compound  space group  case  functional  remark  result
the Σ19 (116)[1-10] symmetric tilt grain boundary in fcc Cu  -  -  DFT (PBEsol)  the same calculation in r2SCAN missed its lab check; a lower structure may exist; may depend on the cell's size  specific grain boundary energy 0.786 J m-2
polar Pca2₁ ZrO2 containing Mg on 3.12% of cation sites together with compensating O-site vacancies on 1.56% of O sites  -  (001) layer biaxially strained by 0%, one Zr31MgO63 quasirandom cell, no configurational averaging  r²SCAN+rVV10  -  average Born effective charge of Mg 2.28 e; average Born effective charge of Zr 5.34 e; average Born effective charge of O -2.66 e
gas-phase dissociative ionization e⁻ + AlMe3(PMe3) → AlMe3⁺ + PMe3 + 2 e⁻  -  -  PBE0-D3(BJ)//ωB97X-D3(BJ)  not checked against measurements  reaction threshold energy from thermochemistry at 0 K 9.76 eV
organosilicate glass (SiCOH) with CH3/Si = 1/3 (Si30C10O55H30 model)  -  one CO2 molecule  transition-state theory on rev-vdW-DF2 on r²SCAN+rVV10 geometries  not checked against measurements; the glass is a bond-switching model; uncertain by an order of magnitude or more; a real film may be far more permeable; in some cells one of the path's saddles is unconfirmed, so the barrier may be too low  5-cell median of log₁₀ permeability at 200 °C in the dilute limit, with permeability in mol·m/(m²·s·Pa) -19.4; 5-cell median of log₁₀ permeability at 400 °C in the dilute limit, with permeability in mol·m/(m²·s·Pa) -18.0
electron-induced dipolar dissociation (DD) of an isolated WS molecule into W⁺ and S⁻  -  -  r²SCAN-D4//ωB97X-D3(BJ)  not checked against measurements; a ground state's spin is unsure  reaction threshold energy from thermochemistry at 0 K 10.52 eV
Sn-substituted brookite TiO2 (5 Sn replacing Ti per 8 formula units)  -  single quasirandom atomic arrangement, relaxed to σij = 0  DFT (PBEsol)  the same calculation in r2SCAN+rVV10 missed its lab check; these methods wrongly put other TiO2 phases below rutile; the brookite cell's phonons weren't tested  total-energy difference (this phase minus rutile) 79.8 meV per formula unit
2H-aluminum nitride  -  H interstitial defect, 1E20 defects/cc, defect charge -1, free-carrier scattering off  PBEsol (partly with r²SCAN force constants) + T-matrix and Boltzmann transport  the same calculation in r2SCAN missed its lab check on dopants that give free carriers; the defect's scattering is probably a little low  mean defect-induced phonon scattering rate at 2 THz 0.21 ns⁻¹; mean defect-induced phonon scattering rate at 3 THz 0.96 ns⁻¹; mean defect-induced phonon scattering rate at 4 THz 2.7 ns⁻¹; mean defect-induced phonon scattering rate at 6 THz 13 ns⁻¹; mean defect-induced phonon scattering rate at 8 THz 48 ns⁻¹; mean defect-induced phonon scattering rate at 12 THz 37 ns⁻¹
CH3C(CH)CHC(CH3)CH2O adsorbed on the Ru(10-11) surface  -  -  r²SCAN+rVV10//rev-vdW-DF2  the same calculation in rev-vdW-DF2 missed its lab check  formation energy taking CH4(g), H2O(g) and H2(g) as reference states 4.75 eV
amorphous In-Ga-Zn oxide (In:Ga:Zn = 2:1:3)  -  H atom (neighbours Zn at 1.69 Å (which has 3 O), In at 2.10 Å (4 O); nearest O at 2.75 and 2.83 Å) at an O vacancy holding one H (charge 0; as H on metal; the missing O was bonded to 2 In, 1 Ga and 1 Zn; nearest metals Zn at 2.1 Å, In at 2.2 Å, In at 2.2 Å, Ga at 2.2 Å and Zn at 3.4 Å)  LAK on r²SCAN geometries  not checked against measurements; a learned potential made the glass; this form is never the stable one in HSE06  ¹H Fermi contact hyperfine coupling 122 MHz; smallest-magnitude principal value of the ¹H hyperfine tensor 117 MHz; principal value of A(¹H) with the second-largest magnitude 119 MHz; principal value of A(¹H) with the largest magnitude 129 MHz
transition state of the gas-phase oxidative addition NbCp(CO)3 + H2 → NbH2Cp(CO)3  -  step 2 of the 2-step singlet mechanism  ωB97X-D3(BJ)  -  magnitude of the imaginary vibrational frequency 881 1/cm; net Hirshfeld charge on the first reactant moiety 0.10 e
β-Ga2O3 (C2/m) with Sc on 8.33% of the Ga sites (3.2×10²¹ cm⁻³)  -  periodic array of neutral dopants, site beside 6 O, at the undoped r2SCAN lattice, no spin-orbit coupling  DFT (r2SCAN)  the same calculation in HSE06 missed its lab check  theoretical change in the gap between the host-like VBM and CBM on doping 0.315 eV
clean tungsten (110) surface  -  reaction [C6H13S]* + HfCl4 → Cl* + [C6H13S]HfCl3 at a full inhibitor layer of hexanethiol (bound by HexSH → C6H13S* + ½ H2; 6.1 per nm²), less one molecule per cell,, 1.48 nm² supercell, gas pressure 10 Pa  transition-state theory on r²SCAN+rVV10  not checked against measurements; from a constrained structure, not a true saddle; the reference layer relaxed to a lower form; the top may be a constrained point on the way into the layer; with estimated vibrations  log10 of the site-normalized net reaction rate in s⁻¹ at 150 °C, with competing channels neglected -21.8; log10 of the site-normalized net reaction rate in s⁻¹ at 250 °C, with competing channels neglected -16.4; log10 of the site-normalized net reaction rate in s⁻¹ at 350 °C, with competing channels neglected -13.2
Li2PtGa  F-43m  -  r²SCAN+SOC  not checked against measurements  resistivity–mean free path product, constant-λ approximation 8.95 ×10⁻¹⁶ Ω m²
amorphous InGaZnO4 (cooled at 270 K/ps)  -  O atom (neighbours Ga at 1.84 Å (which has 4 O), Zn at 1.98 Å (4 O), Zn at 2.15 Å (4 O), In at 2.20 Å (5 O)), defect-free, quenched sample 2  r²SCAN ΔSCF  not checked against measurements; a learned potential made the glass  ΔBE(O 1s) relative to the O mean in the defect-free film 0.35 eV
CCHCHCHC(C)O adsorbed on the Ir(211) surface  -  -  RPBE//rev-vdW-DF2  the same calculation in rev-vdW-DF2 missed its lab check  formation energy taking CH4(g), H2O(g) and H2(g) as reference states 8.30 eV
an isolated pair of neutral Li and Mn atoms  -  lowest electronic state found, head-on collision, by centre-of-mass energy  scalar-relativistic LDA  not checked against measurements  r_min at 1000 eV 0.258 angstrom; r_min at 3000 eV 0.1467 angstrom
removal of one neutral chlorine atom from SnCl3(NSi2H6)⁺ in vacuum to leave SnCl2(NSi2H6)⁺  -  -  ωB97M-V//ωB97X-D3(BJ)  not checked against measurements; the ion is at best metastable  dissociation energy (T = 0 K) 2.21 eV
gas-phase electron-impact dissociative ionization e + RuCl3(OH) → RuCl3⁺ + OH + 2e  -  -  r²SCAN-D4//ωB97X-D3(BJ)  not checked against measurements  reaction threshold energy from thermochemistry at 0 K 11.89 eV
hexagonal 2H-WS2 (P63/mmc) with W sites 2% occupied by Nb (3.7×10²⁰ dopants/cm³)  -  bulk layered phase, periodic dopants (q = 0), cell fixed to the undoped r2SCAN+rVV10 lattice  r²SCAN on r²SCAN+rVV10 geometries  the same calculation in HSE06 missed its lab check  SOC correction to m*_opt for the undoped host with rigid bands filled to the same hole density 0.0 %
product complex of the gas-phase reaction CoCp(CO)2 + Si(NH2)4 → Co(NHSi(NH2)3)(CO)2 + CpH  -  singlet; second reactant: a molecular model of an amino group; surface modeled: silicon nitride  PW6B95-D3(BJ)//ωB97X-D3(BJ)  not checked against measurements  ΔH_298 with respect to the isolated reactants 86.5 kJ/mol
gaseous CClBr2I⁺  -  doublet, rearranged, cation of: dibromochloroiodomethane  ωB97X-D3(BJ)  the ion is at best metastable  vibrational zero-point energy 0.211 eV; smallest harmonic wavenumber 118 1/cm; highest harmonic frequency 872 1/cm
zinc-blende gallium arsenide  -  Ca atom occupying a Ga lattice site, q = -1, no scattering by free electrons or holes  PBEsol (partly with r²SCAN force constants) + T-matrix and Boltzmann transport  the same calculation in r2SCAN missed its lab check on dopants that give free carriers; the defect's scattering is probably a little low; from a small supercell, whose images affect the defect strongly  defect concentration for a 10% reduction in lattice thermal conductivity at 300 K 3.3e+18 cm⁻³; defect concentration for a 50% reduction in lattice thermal conductivity at 300 K 8.4e+19 cm⁻³
zircon-type hafnium silicate  -  N atom occupying an O lattice site next to a H interstitial defect, charge -1, spin 1/2, about C1 symmetry, nucleus: Si with 4 O at 1.61 to 1.63 Å, 3.68 Å from the atom with the most spin  PBEsol on HSE06 geometries  this charge is never the stable one; not a gapped ground state in this method  integrated spin magnetization in the atom's Voronoi volume 0.008 electrons
gaseous V(OH)4  -  name: tetrahydroxovanadium  ωB97M-V//ωB97X-D3(BJ)  -  proportion of V 3d character in the vertically ionised molecular orbital 77 %; proportion of O 2p character in the vertically ionised molecular orbital 13 %; proportion of the orbital losing an electron on vertical ionization that is not described by the free atoms' occupied shells 4 %; r_rms of the orbital vacated on vertical ionisation 1.1 angstrom
adsorbate-free α-Al2O3(0001)  -  reaction AlCl3(NH3)* + NH3(g) → AlCl3(NH3)2* at a top Al atom (originally bonded to 3 O), 1.37 nm² surface cell  ωB97M-V//r²SCAN+rVV10  not checked against measurements; a state may be metastable  reaction energy ΔE for taking up the ligand -1.30 eV
the reaction CH3Br* → CH3* + Br* on Mo(110)  -  -  rev-vdW-DF2  this method missed its lab check  activation energy (Ea) relative to the adsorbed reactant state 0.34 eV; ETS relative to the gas-phase reactant -0.59 eV
gaseous Nb(SiCl3)F4  -  -  ωB97X-D3(BJ)  -  magnitude of the dipole moment 0.83 D
Mo(NH2)I* dissociation to Mo(NH2)* and I* on the Mo/N termination of β-Mo2N(001)  -  -  rev-vdW-DF2  this method missed its lab check; the program warned about an electronic state  activation energy (Ea) relative to the adsorbed reactant state 0.28 eV
the gas-phase reaction TiCl3(NH2) → TiCl3 + NH2  -  -  a collision-limit estimate on r²SCAN-D4//PBE0-D3(BJ)  not checked against measurements  log10 of an upper bound on the high-pressure rate constant in s⁻¹ at 200 °C -20.2; log10 of an upper bound on the high-pressure rate constant in s⁻¹ at 300 °C -13.7; log10 of an upper bound on the high-pressure rate constant in s⁻¹ at 400 °C -9.1
an adlayer of iPr-amd on Co(0001)  -  1.33 nm² cell, iPr-amd: N,N'-diisopropylacetamidinate  optB88-vdW//rev-vdW-DF2  not checked against measurements; at best metastable in rev-vdW-DF2; a forced packing, past saturation; the program warned about an electronic state  integral formation energy per adsorbate at 3.0 nm⁻² coverage, vs. CH4(g), NH3(g) and H2(g) 7.37 eV
rutile germanium dioxide  No. 136  Cl interstitial defect  r²SCAN with HSE06 band edges  a lower state may be missing; an unsure finite-size correction; a charge may not be stable; the host's gap may be too narrow  (+3/+2) defect level above the top of the valence band 1.19 eV; (+3/+2) defect level below the bottom of the conduction band 2.57 eV
OsAl  Pm-3m  interstitial Cl  r²SCAN + defect scattering theory  not checked against measurements; spin-orbit coupling would change it  Δρ0/c in the dilute limit 5.25 μΩ cm per at.%